optB88-vdW//r²SCAN+rVV10 predicts that the reaction Si2Cl6 → Si(SiCl3)Cl2* + Cl* at a full inhibitor layer of aniline (bound by aniline → C6H6N* + ½ H2; 5.4 per nm²) on bare Cu(111) slab (A = 1.48 nm² per cell) (remark: not checked against measurements; a surface atom is drawn up, over an unknown barrier; from a constrained structure, not a true saddle; its electronic state is in doubt) has a transition-state energy (relative to the separated reactants) of 2.33 eV, an activation barrier (from the adsorbed state) of 2.83 eV and a shift of the transition-state energy by the inhibitor (inhibited less uninhibited surface, each at its best site) of 2.19 eV. HSE06-D3(BJ)//r²SCAN+rVV10 gives the reaction O-[C3H9Si]* + InCp → O-In* + [C3H9Si]C5H5 (InCp = (cyclopentadienyl)indium) at a full inhibitor layer of (dimethylamino)trimethylsilane (bound by SiMe3(NMe2) + H* → SiC3H9* + C2H7N; 2.7 per nm²), less one molecule per cell, on a-Al2O3 with an OH site density of 7.2 sites/nm² (A = 1.11 nm² per cell) (remark: not checked against measurements; one patch of a glass that a learned potential made; the slab has a lower form) a transition-state energy (relative to the separated reactants) of 1.50 eV, an activation barrier (from the adsorbed state) of 2.49 eV, a reaction energy (from the separated reactants to the adsorbed products) of 0.79 eV and a reaction energy (from the separated reactants to the separated products) of 1.77 eV. rev-vdW-DF2//r²SCAN+rVV10 gives the reaction O-H* + Hf(NMe2)4 → O-Hf(NMe2)3* + HNMe2 (Hf(NMe2)4 = tetrakis(dimethylamido)hafnium) at a full inhibitor layer of butyltrihydroxysilane (bound by Si(nBu)(OH)3 + OH* → SiC4H11O3* + H2O; 4.2 per nm²) on a-HfO2 with an OH site density of 6.7 sites/nm² (A = 1.19 nm² per cell) (remark: not checked against measurements; from a constrained structure, not a true saddle; one patch of a glass that a learned potential made; other bonds change too; the reference layer relaxed to a lower form) a transition-state energy (relative to the separated reactants) of 5.55 eV, an activation barrier (from the adsorbed state) of 6.22 eV and a shift of the transition-state energy by the inhibitor (inhibited less uninhibited surface, each at its best site) of 7.22 eV. rev-vdW-DF2//r²SCAN+rVV10 predicts that the reaction Ru(tmm)(CO)3 → Ru(tmm)(CO)2* + CO (Ru(tmm)(CO)3 = tricarbonyl(trimethylenemethane)ruthenium) at a full inhibitor layer of pinacolborane (bound by HBpin + H* → BC6H12O2* + H2; 1.7 per nm²), less one molecule per cell, on amorphous Si3N4 with 4.3 NH2 and 4.3 NH per nm² (1.16 nm² cell) (remark: not checked against measurements; an unconfirmed saddle; its edge-sharing tetrahedra may be unusually reactive; one patch of a glass that a learned potential made; the slab has a lower form) has a transition-state energy (relative to the separated reactants) of 0.97 eV, an activation barrier (from the adsorbed state) of 1.63 eV and a shift of the transition-state energy by the inhibitor (inhibited less uninhibited surface, each at its best site) of -0.02 eV. optB88-vdW//r²SCAN+rVV10 predicts that the reaction [C6H6N]* + WCl5 → Cl* + [C6H6N]WCl4 at a full inhibitor layer of aniline (bound by aniline → C6H6N* + ½ H2; 4.5 per nm²) on bare TiN(100) (1.78 nm² cell) (remark: not checked against measurements; from a constrained structure, not a true saddle; the top may be a constrained point on the way into the layer) has a transition-state energy (relative to the separated reactants) of 1.10 eV. optB88-vdW//r²SCAN+rVV10 gives the reaction CoCp(CO)2 → Co(C5H5)(CO)* + CO* (CoCp(CO)2 = dicarbonyl(cyclopentadienyl)cobalt) at a full inhibitor layer of acetylacetone (enol) (bound by Hacac → C5H7O2* + ½ H2; 2.7 per nm²), less one molecule per cell, on bare Co(0001) (1.47 nm² cell) (remark: not checked against measurements; from a constrained structure, not a true saddle) a transition-state energy (relative to the separated reactants) of -1.74 eV, an activation barrier (from the adsorbed state) of 0.36 eV and a shift of the transition-state energy by the inhibitor (inhibited less uninhibited surface, each at its best site) of 0.59 eV. r²SCAN+rVV10 predicts that the reaction HfCp2Me2 → C12H15Hf* + H* (by C-H scission; HfCp2Me2 = bis(cyclopentadienyl)dimethylhafnium) at a full inhibitor layer of aniline (bound by aniline → C6H6N* + ½ H2; 1.9 per nm²) on bare Ru(0001) (1.57 nm² cell) (remark: not checked against measurements) has a transition-state energy (relative to the separated reactants) of -0.55 eV, an activation barrier (from the adsorbed state) of 0.39 eV, a shift of the transition-state energy by the inhibitor (inhibited less uninhibited surface, each at its best site) of 0.84 eV and a reaction energy (from the separated reactants to the adsorbed products) of -1.32 eV. rev-vdW-DF2//r²SCAN+rVV10 gives the reaction O-H* + Ru(EtCp)2 → O-Ru(EtCp)* + EtCpH (Ru(EtCp)2 = bis(ethylcyclopentadienyl)ruthenium) at a full inhibitor layer of butylphosphonic acid (bound by BuPO3H2 → PC4H10O3* + H*; 2.8 per nm²) on wurtzite-structure (B4) CoO(0001) with 5.7 bridging OH per nm², standing in for the native oxide of cobalt (A = 1.40 nm² per cell) (remark: not checked against measurements; an unconfirmed saddle; this method nearly closes the oxide's gap) a transition-state energy (relative to the separated reactants) of 3.38 eV, an activation barrier (from the adsorbed state) of 4.25 eV and a shift of the transition-state energy by the inhibitor (inhibited less uninhibited surface, each at its best site) of 2.34 eV. r²SCAN+rVV10 gives the reaction O-[C6H11]* + HfCl4 → O-HfCl3* + [C6H11]Cl at a full inhibitor layer of 3-hexyne (bound by hexyne + H* → C6H11*; 2.7 per nm²), less one molecule per cell, on amorphous WO3 with an OH density of 4.1 nm⁻², as a model of native W oxide (A = 1.46 nm² per cell) (remark: not checked against measurements; from a constrained structure, not a true saddle; its electronic state is in doubt; one patch of a glass that a learned potential made; other bonds change too) a transition-state energy (relative to the separated reactants) of 1.59 eV and an activation barrier (from the adsorbed state) of 2.62 eV. optB88-vdW//r²SCAN+rVV10 gives the reaction O-[C3H9Si]* + Si(NCO)4 → O-Si(NCO)3* + [C3H9Si]NCO at a full inhibitor layer of (dimethylamino)trimethylsilane (bound by SiMe3(NMe2) + H* → SiC3H9* + C2H7N; 2.8 per nm²) on amorphous SiO2 with 4.1 OH per nm² (1.45 nm² cell) (remark: not checked against measurements; an unconfirmed saddle; one patch of a glass that a learned potential made; the slab has a lower form) a transition-state energy (relative to the separated reactants) of 1.56 eV and an activation barrier (from the adsorbed state) of 2.53 eV. rev-vdW-DF2//r²SCAN+rVV10 gives the reaction Ru(tmm)(CO)3 → Ru(tmm)(CO)2* + CO (Ru(tmm)(CO)3 = tricarbonyl(trimethylenemethane)ruthenium) at a full inhibitor layer of aniline (bound by aniline + OH* → C6H6N* + H2O; 3.3 per nm²), less one molecule per cell, on hydroxylated h-La2O3(0001) with 10.0 OH nm⁻² (A = 1.20 nm² per cell) (remark: not checked against measurements; the slab has a lower form; the surface has many forms, and lower ones may exist) a transition-state energy (relative to the separated reactants) of 1.34 eV, an activation barrier (from the adsorbed state) of 1.97 eV, a shift of the transition-state energy by the inhibitor (inhibited less uninhibited surface, each at its best site) of 0.33 eV, a reaction energy (from the separated reactants to the adsorbed products) of 1.22 eV and a reaction energy (from the separated reactants to the separated products) of 1.25 eV. rev-vdW-DF2//r²SCAN+rVV10 gives the reaction Hf(NMe2)4 → C8H23HfN4* + H* (by C-H scission; Hf(NMe2)4 = tetrakis(dimethylamido)hafnium) at a full inhibitor layer of pinacolborane (bound by HBpin → BC6H12O2* + ½ H2; 2.7 per nm²) on bare W(110) slab (A = 1.48 nm² per cell) (remark: not checked against measurements) a transition-state energy (relative to the separated reactants) of 1.70 eV, an activation barrier (from the adsorbed state) of 2.37 eV and a shift of the transition-state energy by the inhibitor (inhibited less uninhibited surface, each at its best site) of 4.74 eV. optB88-vdW//r²SCAN+rVV10 gives the reaction Ru(tmm)(CO)3 → Ru(CO)3* + tmm* (Ru(tmm)(CO)3 = tricarbonyl(trimethylenemethane)ruthenium) on (2×1) oxygen-covered Mo(110) surface (½ ML in threefold sites) (A = 1.12 nm² per cell) (remark: r2SCAN+rVV10 missed its lab check on barriers; crowded by its periodic images) a transition-state energy (relative to the separated reactants) of -0.25 eV and a largest barrier from a minimum on the path itself of 0.81 eV. optB88-vdW//r²SCAN+rVV10 predicts that the reaction MoCl5 → MoCl4* + Cl* at a full inhibitor layer of aniline (bound by aniline + OH* → C6H6N* + H2O; 4.9 per nm²) on (0001)-oriented wurtzite ZnO with a hydroxyl-terminated surface carrying 5.6 bridged OH groups/nm² (A = 1.44 nm² per cell) (remark: not checked against measurements; a structure isn't fully relaxed; from a constrained structure, not a true saddle; the polar slab has an unscreened field) has a transition-state energy (relative to the separated reactants) of 6.10 eV and a shift of the transition-state energy by the inhibitor (inhibited less uninhibited surface, each at its best site) of 10.08 eV. HSE06-D3(BJ)//r²SCAN+rVV10 predicts that the reaction O-H* + Ru(EtCp)(dmpd) → O-Ru(dmpd)* + EtCpH (Ru(EtCp)(dmpd) = (2,4-dimethylpentadienyl)(ethylcyclopentadienyl)ruthenium) on amorphous MoO3 with 4.1 OH/nm² (model of the native oxide on Mo) (A = 1.46 nm² per cell) (remark: r2SCAN+rVV10 missed its lab check on barriers; a spin crossing wasn't calculated; an approximate top, which may be no true saddle; its electronic state is in doubt; one patch of a glass that a learned potential made; the path was followed in a higher electronic state) has a transition-state energy (relative to the separated reactants) of -0.17 eV. optB88-vdW//r²SCAN+rVV10 predicts that the reaction Hf(NMe2)4 → Hf(NMe2)3* + NMe2* (Hf(NMe2)4 = tetrakis(dimethylamido)hafnium) at a full inhibitor layer of 3-hexyne (bound by hexyne → C6H9* + ½ H2; 3.2 per nm²), less one molecule per cell, on bare cubic TaN(100), distorted (A = 1.54 nm² per cell) (remark: not checked against measurements; from a constrained structure, not a true saddle; its electronic state is in doubt; the ideal slab's distortion is peculiar to this cell) has a transition-state energy (relative to the separated reactants) of 0.31 eV, an activation barrier (from the adsorbed state) of 1.54 eV and a shift of the transition-state energy by the inhibitor (inhibited less uninhibited surface, each at its best site) of 3.15 eV. HSE06-D3(BJ)//r²SCAN+rVV10 predicts that the reaction O-H* + Hf(NMe2)4 → O-Hf(NMe2)3* + HNMe2 (Hf(NMe2)4 = tetrakis(dimethylamido)hafnium) at a full inhibitor layer of (dimethylamino)trimethylsilane (bound by SiMe3(NMe2) + H* → SiC3H9* + C2H7N; 2.5 per nm²) on amorphous Si2N2O with 1.7 NH2, 3.4 OH and 3.4 NH per nm² (1.18 nm² cell) (remark: not checked against measurements; from a constrained structure, not a true saddle; its edge-sharing tetrahedra may be unusually reactive; one patch of a glass that a learned potential made; the slab has a lower form) has a transition-state energy (relative to the separated reactants) of 3.42 eV, an activation barrier (from the adsorbed state) of 4.13 eV and a shift of the transition-state energy by the inhibitor (inhibited less uninhibited surface, each at its best site) of 4.87 eV. rev-vdW-DF2//r²SCAN+rVV10 predicts that the reaction MoOCl(μ-O)* + H2 → MoHCl(OH)(μ-O)* on Si(100)-(2×1), with one H on each dimer atom, carrying the product of Si-H* + MoO2Cl2 → Si-MoO2Cl* + HCl (with one of its O inserted into a bond of the surface) (A = 1.18 nm² per cell) (remark: not checked against measurements; a barrierless path may exist; a spin crossing wasn't calculated; a structure isn't fully relaxed; its electronic state is in doubt; the path was followed in a higher electronic state; the precursor's own reaction is doubtful) has a transition-state energy (relative to the separated reactants) of 1.00 eV. HSE06-D3(BJ)//r²SCAN+rVV10 predicts that the reaction Ge-H* + MoO2Cl2 → Ge-(MoO2Cl2·H)* on Si0.5Ge0.5(100), with OH on each dimer's Si and H on its Ge, on alternate sides of the row (1.22 nm² cell) (remark: r2SCAN+rVV10 missed its lab check on barriers; one random arrangement of the alloy) has a transition-state energy (relative to the separated reactants) of -0.29 eV. optB88-vdW//r²SCAN+rVV10 gives the reaction Ru(EtCp)2 → C14H17Ru* + H* (by C-H scission; Ru(EtCp)2 = bis(ethylcyclopentadienyl)ruthenium) at a full inhibitor layer of (dimethylamino)trimethylsilane (bound by SiMe3(NMe2) → SiC5H14N* + ½ H2; 2.0 per nm²), less one molecule per cell, on bare Rh(111) (0.99 nm² cell) (remark: not checked against measurements; its electronic state is in doubt; r2SCAN+rVV10's magnetism here may be an artefact) a transition-state energy (relative to the separated reactants) of -0.36 eV, a shift of the transition-state energy by the inhibitor (inhibited less uninhibited surface, each at its best site) of 1.01 eV and a reaction energy (from the separated reactants to the adsorbed products) of -1.09 eV. optB88-vdW//r²SCAN+rVV10 gives the reaction Ru(EtCp)2 → C14H17Ru* + H* (by C-H scission, and then H2O leaves to the gas; Ru(EtCp)2 = bis(ethylcyclopentadienyl)ruthenium) at a full inhibitor layer of 3-hexyne (bound by hexyne + H* → C6H11*; 2.8 per nm²), less one molecule per cell, on Cu2O(100) with 5.6 bridging OH per nm² (a model of copper's native oxide) (1.43 nm² cell) (remark: not checked against measurements) a transition-state energy (relative to the separated reactants) of 0.28 eV, an activation barrier (from the adsorbed state) of 1.60 eV, a shift of the transition-state energy by the inhibitor (inhibited less uninhibited surface, each at its best site) of -0.21 eV, a reaction energy (from the separated reactants to the adsorbed products) of 0.13 eV and a reaction energy (from the separated reactants to the separated products) of 0.16 eV.